wurtzite aluminum nitride, nearest-neighbor $\mathrm{Y_{Al}}$–$\mathrm{Si_{Al}}$ pair, charge 0, spin 1/2, about C1 symmetry, nucleus: N with 1 Si at 1.81 Å and 3 Al at 1.90 to 1.96 Å, 1.81 Å from the atom with the most spin by DD-PBE0 on HSE06 geometries => ¹⁴N isotropic hyperfine coupling constant 46.7 MHz, dipolar hyperfine coupling T of ¹⁴N (A∥ = A$_{iso}$ + 2T) 2.74 MHz, ¹⁴N quadrupole coupling constant e²qQ/h 0.96 MHz, atomic spin population (Voronoi partitioning) 0.080 electrons